LDA predicts that Na replacing Ba (Na_Ba) in rhombohedral CuSrBaO2Br in R3m (sublattice concentration 1/4) has a cell parameter a of 4.018 angstrom, a unit-cell edge length c of 28.39 angstrom, a doped-site bond distance d_avg, averaged over the 3 nearest neighbours of 2.292 angstrom and a relative variation of the volume per atom of -2.659 %.

r2SCAN predicts that a neutral Mo-site vacancy (V_Mo) in triclinic Mo-Al compound MoAl5 in P-1 (molybdenum-rich, 36 atoms/cell) has a formation enthalpy of 3.25 eV.

PBEsol gives orthorhombic platinum nickel germanide (PtNiGe2) in Pmn21 a V/N of 14.8 Å3/atom.

PBEsol predicts that a (100)-oriented surface of orthorhombic zirconium oxide (ZrO2) in Pca21 (10.5 Å slab) has a calculated electronic band gap of 3.54 eV. When ZrO2 (phase not stated) is measured, the band gap is 5.8 eV (gate oxide).